Compound  Space group  System  Functional  Remark  Result
Mo3S8W  #44  -  PET-OMat-S+D3(BJ) (machine-learned potential)  -  bulk modulus 60 GPa
SnSi11  P3m1  -2.25% biaxial strain in the (0001) plane  r2SCAN  -  strain normal to the (0001) plane 0.786 %
B4CdGa  #47  -  LDA  doubtful: it includes the strain energy of another functional's geometry  energy of formation 0.5 eV/atom
BSc2Si2  #139  -  PBE  -  lowest optical phonon at the zone centre (negative if imaginary) -51.23 cm⁻¹
GeSe4Sn  #14  +1.6% strain applied along the [010] axis  PW91  doubtful  density of states within about 0.4 eV of the Fermi level 0.209 states/eV per atom
WTeO6  P4/mmm  -  r2SCAN  -  bulk modulus 236 GPa
CHfNV  #160  -  PBEsol  -  density of states within about 0.2 eV of the Fermi level 0.438 states/eV per atom; mean Fermi velocity 4.105 10⁵ m/s
LaP2Ru2  #139  biaxial ε_∥ = +1.2%, (110) plane  r2SCAN  -  volume 18 Å³/atom
BeS4Zn3  #156  -  PBEsol  -  density 3.846 g/cm³; mean distance to the nearest neighbour 2.236 Å; lattice constant a 3.693 Å; lattice constant c 12.19 Å; mean distance from the S site to its 4 nearest neighbours 2.271 Å
O2Ti  #62  sheared by +2.25% between the [100] and [001] axes  GFN1-xTB (tight binding)  doubtful: it relaxed to a cell whose proportions differ from the given one's by over 8%  energy relative to the unstrained cell 0.366 meV/atom; shear stress 0.347 GPa
C4GePb5  #160  -  r2SCAN+SOC  doubtful: it includes the strain energy of another functional's geometry  energy of formation 1.3 eV/atom
SSn5Te4  #139  +0.75% strain applied along the [001] axis  PBE  -  mean transverse strain -0.050 %
BN2Sb  #59  at 4.5 gigapascals  rev-vdW-DF2  -  longest distance from B to its first shell of neighbours 1.517 Å; change in volume -5.008 %
C5Si4Sn  #156  uniaxial [11-20] strain of +4.5%, laterally clamped  PBEsol  -  static permittivity 12
AlAsInP  #25  -  GW (G0W0 from PBE)  -  calculated smallest direct gap 1.504 eV
Ge2O8SiSn  #5  -  mBJ  -  mean electron mass 0.79 m_e